r²SCAN gives the titanium ruthenium phosphide TiRuP (P-62m, #189) (remark: not checked against measurements; the lattice has imaginary phonons at 295 K in one or more functionals) a Ti-p fraction of the projected DOS at the Fermi energy of 1 %, a PDOS_Ti-d(EF)/ΣPDOS(EF) of 56 %, a Ru s contribution to the projected density of states at the Fermi level of 1 %, a Ru-p fraction of the projected DOS at the Fermi energy of 2 %, a PDOS_Ru-d(EF)/ΣPDOS(EF) of 31 % and a P s contribution to the projected density of states at the Fermi level of 1 %.